DFT results

According to r²SCANh, TiO₂ (space group Pnma) has a computed energy gap of 4.50 eV. As measured, TiO2 (phase not stated) has a band gap of 3.2 eV.
At the DFT (r2SCAN) level, Sr2CaMgSi2 (space group Pccm) shows a cell volume per atom of 28.6 Å³ per atom.